[TM] Hf6HgBi2 (space group P-62m), on the lattice of Hf6ZnBi2: density of states N(E) averaged over approximately EF ± 0.2 eV = 0.528 states/eV per atom
[hybrid DFT (HSE06)] CoGe2 (space group C2/m), (001) in-plane biaxial strain of +3%: density of states N(E) averaged over approximately EF ± 0.2 eV = 0.379 states/eV per atom
[DFT (r2SCAN)] TaNb2MoC4 (space group Cm), +1.8% shear strain between [100] and [010]: density of states N(E) averaged over approximately EF ± 0.2 eV = 0.265 states/eV per atom, strain energy per atom = 2.730 meV atom⁻¹, shear stress component = 4.406 GPa
[revTPSS] PbZn2SnTe4 (space group Pmmm) (remark: doubtful: the average over energy may be far from the value at the Fermi level itself, and can even change the other way): density of states N(E) averaged over approximately EF ± 0.2 eV = 0.263 states/eV per atom
[HSE06+D3(BJ)] Cu2Te (space group P4/nmm): density of states N(E) averaged over approximately EF ± 0.2 eV = 0.128 states/eV per atom
[DFT (PBEsol)] MnCo4In3 (space group R-3m), (0001) in-plane biaxial strain of +1%: density of states N(E) averaged over approximately EF ± 0.2 eV = 0.738 states/eV per atom, near-EF spin polarization = 14.80 %, highest spin moment of any atom = 3.221 μ_B, strain energy per atom = 2.703 meV atom⁻¹, half-trace of the in-plane stress tensor (compression negative) = 3.139 GPa
[r²SCAN+rVV10] WAl8 (space group I4/mmm), +2% biaxial strain in the (001) plane: density of states N(E) averaged over approximately EF ± 0.2 eV = 0.445 states/eV per atom, strain energy per atom = 6.435 meV atom⁻¹, half-trace of the in-plane stress tensor (compression negative) = 2.913 GPa
[DFT (r2SCAN)] In3PBi2 (space group P4/mmm): density of states N(E) averaged over approximately EF ± 0.2 eV = 0.492 states/eV per atom